Relaxed structures from a DFT study of Fe on Ga's site at the As core of the Lomer edge dislocation in GaAs (F-43m)

They can include metastable forms and reference structures, such as a clean host or a free molecule. Learned potentials proposed many of the starting structures, and made any amorphous part.

The defect in the dipole's cell (As280FeGa279, net moment 5 μB), relaxed in r2SCAN:
560
Lattice="19.9079 -20.1493 -2.0116 19.9108 20.1493 1.9971 0 0 16.0337" pbc="T T T"
Ga 19.946 -18.004 -0.007
As 22.04 -16.566 -0.008
As 18.068 -16.513 -0.009
Ga 20.438 -12.25 -0.008
Ga 24.43 -12.284 -0.009
Ga 16.544 -12.143 -0.006
Ga 12.625 -11.986 0.003
As 26.51 -10.885 -0.01
As 18.53 -10.754 -0.007
As 22.452 -10.813 -0.009
As 10.615 -10.673 -0.004
As 14.635 -10.684 -0.004
Ga 8.633 -6.675 -0.002
Ga 12.598 -6.674 -0.004
Ga 16.497 -6.565 -0.005
Ga 20.368 -6.476 -0.008
Ga 24.378 -6.469 -0.01
Ga 28.469 -6.378 -0.011
Ga 32.583 -6.379 -0.012
As 10.615 -5.362 -0.004
As 6.728 -5.223 -0.003
As 14.504 -5.224 -0.005
As 18.354 -5.038 -0.007
As 22.318 -5.028 -0.008
As 26.357 -4.975 -0.009
As 34.694 -4.976 -0.011
As 30.526 -4.855 -0.011
Ga 9.399 -1.237 -0.005
Ga 11.833 -1.238 -0.002
Ga 5.552 -0.822 -0.001
Ga 15.679 -0.822 -0.006
Ga 1.54 -0.743 0
Ga 19.692 -0.743 -0.007
Ga 23.729 -0.698 -0.008
Ga 37.323 -0.698 -0.013
Ga 27.819 -0.621 -0.01
Ga 33.235 -0.62 -0.012
As 19.552 -19.405 1.997
Ga 18.288 -15.099 1.997
Ga 22.254 -15.142 1.996
As 20.325 -13.674 1.996
As 24.344 -13.738 1.995
As 16.476 -13.519 1.998
Ga 18.529 -9.361 1.998
Ga 22.453 -9.367 1.995
Ga 26.5 -9.394 1.994
Ga 10.616 -9.332 2
Ga 14.624 -9.336 1.998
As 8.607 -8.017 2.001
As 12.624 -8.017 1.999
As 16.576 -7.935 1.998
As 20.47 -7.9 1.996
As 24.463 -7.93 1.995
As 28.511 -7.876 1.994
Ga 10.616 -4.029 2
Ga 6.845 -3.863 2.001
Ga 14.387 -3.863 2
Ga 18.16 -3.625 1.997
Ga 22.131 -3.596 1.996
Ga 26.222 -3.518 1.995
Ga 34.83 -3.519 1.993
Ga 30.526 -3.36 1.993
As 8.792 -2.511 1.999
As 12.44 -2.513 2.001
As 5.12 -2.214 2.003
As 16.111 -2.214 1.998
As 20.049 -2.149 1.997
As 24.059 -2.117 1.996
As 36.991 -2.117 1.991
As 28.225 -2.021 1.995
As 32.827 -2.021 1.993
Ga 8.181 1.909 2.002
Ga 13.051 1.909 1.999
Ga 4.051 2.098 2.004
Ga 17.182 2.098 1.997
Ga 21.195 2.145 1.996
Ga 25.136 2.207 1.996
Ga 35.916 2.208 1.99
Ga 28.803 2.694 1.989
Ga 32.245 2.689 1.987
As 10.616 3.107 2
As 6.238 3.467 2.002
As 14.994 3.466 1.999
As 19.1 3.583 1.997
As 23.073 3.636 1.996
As 26.774 3.938 1.996
As 34.274 3.936 1.993
As 30.526 4.313 1.995
Ga 8.6 7.718 2.001
Ga 12.634 7.717 2
Ga 16.711 7.864 1.999
Ga 20.704 7.899 1.997
Ga 24.596 8.008 1.995
Ga 28.516 8.163 2.002
As 10.617 9.242 2
As 14.631 9.264 1.999
As 18.689 9.335 1.998
As 22.61 9.396 1.995
As 26.506 9.465 1.996
Ga 24.646 13.585 1.995
Ga 16.765 13.68 1.999
Ga 20.774 13.673 1.997
As 18.824 15.122 1.998
As 22.787 15.111 1.996
Ga 19.946 -18.004 4.001
As 22.04 -16.566 4
As 18.068 -16.513 4.002
Ga 20.438 -12.251 4.001
Ga 24.43 -12.284 3.999
Ga 16.544 -12.143 4.002
Ga 12.625 -11.986 3.996
As 26.51 -10.885 3.998
As 18.53 -10.754 4.002
As 22.452 -10.813 3.999
As 10.615 -10.673 4.004
As 14.635 -10.684 4.001
Ga 8.633 -6.675 4.005
Ga 12.598 -6.674 4.003
Ga 16.497 -6.565 4.002
Ga 20.368 -6.476 4
Ga 24.378 -6.469 3.999
Ga 28.469 -6.378 3.998
Ga 32.582 -6.379 3.997
As 10.615 -5.362 4.004
As 6.728 -5.223 4.005
As 14.504 -5.224 4.003
As 18.354 -5.038 4.001
As 22.318 -5.028 4
As 26.357 -4.975 3.998
As 34.694 -4.975 3.996
As 30.526 -4.854 3.997
Ga 9.398 -1.237 4.003
Ga 11.834 -1.238 4.006
Ga 5.552 -0.822 4.007
Ga 15.679 -0.822 4.002
Ga 1.539 -0.743 4.008
Ga 19.693 -0.743 4.001
Ga 23.73 -0.697 4
Ga 37.321 -0.697 3.995
Ga 27.823 -0.615 3.998
Ga 33.229 -0.614 3.997
As 7.748 0.529 4.006
As 13.483 0.529 4.003
As 3.675 0.694 4.008
As 17.556 0.694 4.001
As 21.588 0.744 4
As 25.626 0.818 4
As 35.427 0.819 3.994
As 29.281 1.354 3.998
As 31.765 1.352 3.997
Ga 10.616 4.633 4.005
Ga 6.401 4.909 4.006
Ga 14.832 4.909 4.003
Ga 18.887 5.007 4.002
Ga 22.854 5.05 4.001
Ga 26.684 5.316 3.999
Ga 34.366 5.314 3.996
Fe 30.526 5.537 3.996
As 8.581 6.213 4.005
As 12.652 6.212 4.004
As 16.797 6.411 4.003
As 20.817 6.475 4.001
As 24.663 6.632 3.999
As 28.553 6.811 3.998
As 32.5 6.812 3.996
Ga 10.617 10.747 4.005
Ga 14.643 10.755 4.004
Ga 18.689 10.781 4.002
Ga 22.612 10.79 4
Ga 26.517 10.813 3.999
As 16.679 12.219 4.003
As 20.671 12.249 4.001
As 24.566 12.215 3.999
As 12.631 12.273 4.004
Ga 22.982 16.524 4.001
Ga 19.012 16.553 4.002
As 21.093 18 4.001
As 19.554 -19.406 6.006
Ga 18.289 -15.096 6.006
Ga 22.256 -15.142 6.004
As 20.327 -13.674 6.005
As 24.345 -13.738 6.003
As 16.474 -13.52 6.007
Ga 18.529 -9.361 6.006
Ga 22.453 -9.367 6.003
Ga 26.5 -9.394 6.002
Ga 10.616 -9.331 6.008
Ga 14.623 -9.336 6.006
As 8.607 -8.016 6.009
As 12.624 -8.015 6.007
As 16.576 -7.936 6.005
As 20.47 -7.9 6.005
As 24.463 -7.93 6.003
As 28.511 -7.876 6.002
Ga 10.616 -4.029 6.008
Ga 6.845 -3.863 6.009
Ga 14.387 -3.863 6.008
Ga 18.16 -3.625 6.005
Ga 22.131 -3.596 6.004
Ga 26.222 -3.518 6.002
Ga 34.83 -3.519 6
Ga 30.526 -3.36 6.001
As 8.792 -2.511 6.008
As 12.44 -2.513 6.01
As 5.12 -2.214 6.011
As 16.111 -2.214 6.006
As 20.049 -2.149 6.005
As 24.059 -2.117 6.003
As 36.991 -2.118 5.999
As 28.225 -2.021 6.001
As 32.827 -2.021 6
Ga 8.181 1.909 6.01
Ga 13.051 1.909 6.007
Ga 4.051 2.098 6.012
Ga 17.182 2.098 6.005
Ga 21.195 2.145 6.005
Ga 25.136 2.207 6.004
Ga 35.915 2.208 5.999
Ga 28.803 2.693 6.006
Ga 32.245 2.69 6.006
As 10.616 3.106 6.009
As 6.238 3.467 6.01
As 14.994 3.466 6.007
As 19.1 3.583 6.006
As 23.072 3.636 6.006
As 26.774 3.938 6.001
As 34.274 3.936 5.999
As 30.525 4.313 5.998
Ga 8.6 7.717 6.009
Ga 12.634 7.717 6.008
Ga 16.711 7.865 6.007
Ga 20.704 7.899 6.005
Ga 24.596 8.008 6.004
Ga 28.516 8.163 5.994
As 10.617 9.242 6.009
As 14.631 9.264 6.008
As 18.69 9.335 6.006
As 22.61 9.396 6.004
As 26.507 9.466 6.001
Ga 24.646 13.585 6.003
Ga 16.765 13.68 6.007
Ga 20.774 13.673 6.006
As 18.824 15.122 6.006
As 22.787 15.111 6.005
Ga 19.949 -18.004 8.01
As 22.043 -16.566 8.009
As 18.072 -16.513 8.009
Ga 20.439 -12.25 8.009
Ga 24.431 -12.284 8.007
Ga 16.544 -12.142 8.011
Ga 12.63 -11.977 8.011
As 26.511 -10.885 8.007
As 18.531 -10.755 8.01
As 22.452 -10.813 8.008
As 10.615 -10.672 8.012
As 14.638 -10.678 8.011
Ga 8.633 -6.674 8.014
Ga 12.598 -6.674 8.012
Ga 16.496 -6.566 8.01
Ga 20.368 -6.476 8.009
Ga 24.378 -6.469 8.007
Ga 28.469 -6.378 8.006
Ga 32.583 -6.379 8.005
As 10.615 -5.362 8.012
As 6.727 -5.223 8.013
As 14.504 -5.224 8.012
As 18.354 -5.039 8.009
As 22.318 -5.028 8.008
As 26.357 -4.975 8.006
As 34.694 -4.976 8.004
As 30.526 -4.855 8.005
Ga 9.399 -1.238 8.012
Ga 11.833 -1.238 8.014
Ga 5.552 -0.822 8.015
Ga 15.679 -0.822 8.01
Ga 1.54 -0.743 8.016
Ga 19.692 -0.743 8.009
Ga 23.729 -0.698 8.008
Ga 37.323 -0.698 8.003
Ga 27.819 -0.621 8.006
Ga 33.234 -0.62 8.004
As 7.749 0.529 8.015
As 13.482 0.529 8.011
As 3.676 0.694 8.016
As 17.555 0.694 8.009
As 21.587 0.744 8.009
As 25.624 0.817 8.009
As 35.428 0.818 8.003
As 29.28 1.346 8.007
As 31.765 1.342 8.006
Ga 10.617 4.633 8.013
Ga 6.401 4.91 8.014
Ga 14.832 4.909 8.011
Ga 18.885 5.007 8.01
Ga 22.852 5.053 8.01
Ga 26.681 5.308 8.007
Ga 34.369 5.306 8.004
Ga 30.526 5.574 8.023
As 8.581 6.213 8.014
As 12.652 6.213 8.012
As 16.796 6.411 8.011
As 20.814 6.476 8.01
As 24.665 6.631 8.008
As 28.518 6.838 8.007
As 32.533 6.838 8.005
Ga 10.617 10.747 8.013
Ga 14.643 10.755 8.012
Ga 18.689 10.781 8.011
Ga 22.612 10.79 8.008
Ga 26.519 10.813 8.006
As 16.679 12.219 8.011
As 20.671 12.25 8.009
As 24.566 12.214 8.006
As 12.631 12.273 8.012
Ga 22.982 16.524 8.009
Ga 19.012 16.553 8.01
As 21.093 18.001 8.009
As 19.555 -19.406 10.014
Ga 18.29 -15.096 10.014
Ga 22.256 -15.142 10.013
As 20.327 -13.673 10.013
As 24.345 -13.738 10.012
As 16.474 -13.52 10.015
Ga 18.53 -9.361 10.014
Ga 22.454 -9.367 10.012
Ga 26.5 -9.394 10.011
Ga 10.615 -9.33 10.017
Ga 14.626 -9.332 10.015
As 8.606 -8.016 10.018
As 12.624 -8.015 10.016
As 16.578 -7.933 10.015
As 20.47 -7.9 10.013
As 24.464 -7.929 10.011
As 28.511 -7.876 10.01
Ga 10.616 -4.03 10.017
Ga 6.845 -3.863 10.018
Ga 14.387 -3.863 10.016
Ga 18.159 -3.627 10.014
Ga 22.131 -3.596 10.012
Ga 26.221 -3.52 10.01
Ga 34.831 -3.521 10.008
Ga 30.526 -3.362 10.009
As 8.791 -2.512 10.016
As 12.44 -2.513 10.018
As 5.12 -2.214 10.02
As 16.111 -2.214 10.014
As 20.048 -2.15 10.014
As 24.059 -2.118 10.012
As 36.992 -2.118 10.007
As 28.224 -2.024 10.01
As 32.829 -2.024 10.008
Ga 8.182 1.91 10.019
Ga 13.05 1.91 10.015
Ga 4.053 2.098 10.02
Ga 17.18 2.098 10.014
Ga 21.192 2.145 10.013
Ga 25.13 2.205 10.013
Ga 35.922 2.206 10.007
Ga 28.788 2.682 10.012
Ga 32.259 2.677 10.011
As 10.616 3.107 10.017
As 6.239 3.467 10.019
As 14.993 3.467 10.016
As 19.098 3.583 10.014
As 23.068 3.636 10.014
As 26.768 3.935 10.011
As 34.28 3.932 10.009
As 30.525 4.273 10.02
Ga 8.6 7.718 10.018
Ga 12.634 7.717 10.017
Ga 16.711 7.865 10.015
Ga 20.703 7.899 10.014
Ga 24.596 8.008 10.012
Ga 28.511 8.173 10.01
As 10.617 9.242 10.017
As 14.631 9.264 10.016
As 18.689 9.336 10.015
As 22.61 9.396 10.012
As 26.503 9.471 10.012
Ga 24.646 13.584 10.01
Ga 16.765 13.68 10.015
Ga 20.774 13.674 10.014
As 18.824 15.122 10.014
As 22.788 15.11 10.012
Ga 19.949 -18.004 12.018
As 22.043 -16.566 12.017
As 18.072 -16.513 12.017
Ga 20.439 -12.25 12.017
Ga 24.431 -12.284 12.016
Ga 16.544 -12.142 12.019
Ga 12.63 -11.977 12.021
As 26.511 -10.885 12.015
As 18.531 -10.755 12.018
As 22.452 -10.813 12.016
As 10.615 -10.672 12.021
As 14.638 -10.678 12.019
Ga 8.633 -6.674 12.022
Ga 12.598 -6.673 12.02
Ga 16.496 -6.566 12.021
Ga 20.367 -6.476 12.017
Ga 24.378 -6.469 12.015
Ga 28.468 -6.379 12.014
Ga 32.583 -6.379 12.014
As 10.615 -5.362 12.022
As 6.727 -5.223 12.022
As 14.504 -5.224 12.021
As 18.354 -5.039 12.019
As 22.318 -5.028 12.017
As 26.357 -4.975 12.015
As 34.694 -4.976 12.013
As 30.526 -4.855 12.014
Ga 9.399 -1.238 12.02
Ga 11.833 -1.238 12.023
Ga 5.553 -0.822 12.024
Ga 15.678 -0.822 12.019
Ga 1.541 -0.744 12.024
Ga 19.691 -0.744 12.018
Ga 23.728 -0.699 12.016
Ga 37.324 -0.699 12.012
Ga 27.819 -0.624 12.015
Ga 33.235 -0.622 12.013
As 7.749 0.529 12.023
As 13.482 0.529 12.02
As 3.677 0.694 12.025
As 17.555 0.694 12.018
As 21.586 0.744 12.017
As 25.623 0.816 12.017
As 35.43 0.817 12.011
As 29.278 1.343 12.014
As 31.766 1.338 12.014
Ga 10.616 4.633 12.021
Ga 6.402 4.91 12.023
Ga 14.831 4.909 12.02
Ga 18.885 5.007 12.018
Ga 22.851 5.053 12.017
Ga 26.679 5.307 12.015
Ga 34.37 5.304 12.013
Ga 30.526 5.582 12.014
As 8.581 6.213 12.022
As 12.652 6.213 12.021
As 16.795 6.411 12.019
As 20.814 6.476 12.018
As 24.665 6.631 12.016
As 28.516 6.839 12.015
As 32.536 6.839 12.013
Ga 10.617 10.747 12.021
Ga 14.643 10.755 12.02
Ga 18.688 10.782 12.019
Ga 22.612 10.79 12.017
Ga 26.515 10.817 12.016
As 16.678 12.219 12.02
As 20.671 12.25 12.018
As 24.564 12.217 12.016
As 12.631 12.273 12.021
Ga 22.983 16.522 12.017
Ga 19.012 16.553 12.019
As 21.095 18 12.017
As 19.554 -19.405 14.022
Ga 18.289 -15.096 14.021
Ga 22.256 -15.142 14.021
As 20.327 -13.674 14.021
As 24.345 -13.738 14.02
As 16.474 -13.52 14.023
Ga 18.529 -9.361 14.022
Ga 22.453 -9.367 14.02
Ga 26.5 -9.394 14.019
Ga 10.616 -9.33 14.026
Ga 14.623 -9.336 14.025
As 8.607 -8.016 14.027
As 12.624 -8.015 14.025
As 16.576 -7.936 14.025
As 20.47 -7.9 14.022
As 24.463 -7.929 14.02
As 28.511 -7.876 14.019
Ga 10.616 -4.029 14.026
Ga 6.845 -3.863 14.026
Ga 14.387 -3.863 14.025
Ga 18.16 -3.626 14.022
Ga 22.131 -3.596 14.021
Ga 26.221 -3.52 14.02
Ga 34.831 -3.521 14.018
Ga 30.526 -3.362 14.018
As 8.791 -2.511 14.024
As 12.44 -2.513 14.027
As 5.12 -2.214 14.028
As 16.111 -2.213 14.023
As 20.049 -2.149 14.022
As 24.059 -2.118 14.021
As 36.992 -2.118 14.016
As 28.224 -2.024 14.02
As 32.829 -2.024 14.018
Ga 8.182 1.91 14.027
Ga 13.05 1.91 14.024
Ga 4.053 2.098 14.029
Ga 17.18 2.098 14.022
Ga 21.192 2.145 14.021
Ga 25.13 2.206 14.021
Ga 35.922 2.206 14.015
Ga 28.788 2.682 14.017
Ga 32.258 2.677 14.016
As 10.616 3.106 14.025
As 6.239 3.467 14.027
As 14.993 3.467 14.024
As 19.098 3.583 14.022
As 23.068 3.636 14.021
As 26.767 3.935 14.02
As 34.279 3.931 14.017
As 30.525 4.273 14.008
Ga 8.6 7.718 14.026
Ga 12.634 7.717 14.025
Ga 16.711 7.865 14.024
Ga 20.703 7.899 14.022
Ga 24.596 8.008 14.02
Ga 28.511 8.173 14.02
As 10.617 9.242 14.026
As 14.631 9.264 14.024
As 18.689 9.336 14.023
As 22.61 9.396 14.021
As 26.503 9.471 14.02
Ga 24.646 13.584 14.022
Ga 16.765 13.68 14.024
Ga 20.774 13.674 14.022
As 18.824 15.122 14.023
As 22.788 15.11 14.022
As 7.749 0.529 16.031
As 13.482 0.529 16.028
As 3.676 0.694 16.033
As 17.555 0.695 16.026
As 21.587 0.744 16.025
As 25.624 0.817 16.025
As 35.429 0.818 16.019
As 29.279 1.346 16.022
As 31.765 1.341 16.02
Ga 10.617 4.633 16.03
Ga 6.401 4.91 16.031
Ga 14.832 4.909 16.028
Ga 18.885 5.007 16.027
Ga 22.852 5.053 16.025
Ga 26.681 5.308 16.024
Ga 34.369 5.306 16.021
Ga 30.526 5.574 16.004
As 8.581 6.213 16.03
As 12.652 6.213 16.029
As 16.796 6.411 16.028
As 20.814 6.476 16.026
As 24.665 6.631 16.024
As 28.518 6.838 16.023
As 32.533 6.838 16.021
Ga 10.617 10.747 16.03
Ga 14.643 10.755 16.029
Ga 18.689 10.781 16.028
Ga 22.612 10.79 16.025
Ga 26.519 10.813 16.025
As 16.679 12.219 16.029
As 20.671 12.25 16.026
As 24.566 12.214 16.026
As 12.631 12.273 16.029
Ga 22.982 16.523 16.026
Ga 19.012 16.553 16.027
As 21.094 18.001 16.026
